- (CH₃)₃CNH₂/Mo(321) adsorption system: optB88-vdW//rev-vdW-DF2 (remark: the same calculation in rev-vdW-DF2 missed its lab check on binding energies) harmonic-oscillator adsorption free energy at 10 Pa, 200 °C -0.26 eV, harmonic-oscillator adsorption free energy at 10 Pa, 300 °C 0.01 eV, harmonic-oscillator adsorption free energy at 10 Pa, 400 °C 0.27 eV